DFT results

MnNi3Al2 in I4/mmm, I4/mmm order with 56% unlike pairs | GGA-PBEsol | total magnetic moment per atom 0.68 Bohr magnetons per atom
tetragonal diiron arsenide | GGA-PBEsol | total magnetic moment per atom 1.10 Bohr magnetons per atom
BaMnSO2 in P4/mmm | GGA-PBEsol | total magnetic moment per atom 0.00 Bohr magnetons per atom
hexagonal CoAg in P6̄m2, hexagonal | GGA-PBE | total magnetic moment per atom 0.90 Bohr magnetons per atom